GW (G0W0 from LDA) gives CdI2-type HfS₂ ((0001) biaxial strain, ε = -0.8%) a computed bandgap of 1.80 eV. In experiments on unstrained HfS2 (P-3m1), the band gap is 1.96 eV.

PBE+U predicts that ordered Cd₀.₅Zn₀.₅O (space group No. 156) (under 10 GPa pressure) has a computed bandgap of 0.21 eV.

PBE+U gives InCuO (space group No. 15) a computed bandgap of 0.00 eV.

PW91 predicts that cubic AlSb has a computed bandgap of 1.23 eV. When AlSb (F-43m) is measured, the band gap is 1.6 eV (300 K).

GW (G0W0 from PBE) predicts that Sc₂CS (space group No. 156) has a computed bandgap of 2.07 eV.

TPSS predicts that HfSiO4 (space group Imm2) has a computed bandgap of 5.13 eV. In experiments on HfSiO4 (amorphous), the band gap is 6.0 eV.

PBE0@PBE gives MgS (space group No. 186) a computed bandgap of 5.22 eV.

PBE gives Cu₂FeSnS₄ (space group No. 42) ((001) biaxial strain, ε = -1.5%) a computed bandgap of 0.00 eV. In experiments on unstrained Cu2FeSnS4 (I-42m), the optical gap is 1.33 eV (powder, solvothermal spheres 0.4-0.6 um, approximate value).